DFT results

- YPtP (P-6m2): MS0 electronic density of states near the Fermi level (within about 0.2 eV) 0.350 states/eV per atom, mean magnitude of the group velocity on the Fermi surface 5.902 10⁵ m/s